Compound & Space group & Case & Functional & Result \\
\hline
La3Pt2NiZn3 & P-62m & neutral missing Pt atom (v_Pt), calculated in a cell of 27 atoms & r2SCAN+rVV10+SOC & average DOS within approximately ±0.4 eV of the Fermi level 0.668 states/eV per atom \\
Y5Ir2 & - & thin film exposing the (001) face, thickness t ≈ 7 Å & r2SCAN meta-GGA & average DOS within approximately ±0.2 eV of the Fermi level 0.974 states/eV per atom \\
Li2SeI6 & R-3 & - & MACE-MPA-0+D3(BJ) (machine-learned potential) & elastic stiffness constant C44 5.86 GPa; polycrystalline Poisson's ratio ν (Hill average) 0.275 \\
CdHg2STe2 & Cmc21 & (010) surface plane, film thickness 7.7 Å & DFT-LDA & valence band maximum below the vacuum level 5.41 eV \\